Within rSCAN, lutetium substituting for lanthanum in LaCN2F [Cmcm] (1 in 6) is found to have a theoretical widest DOS gap near the Fermi level EF of 3.138 eV and a theoretical occupied-unoccupied gap of 3.138 eV.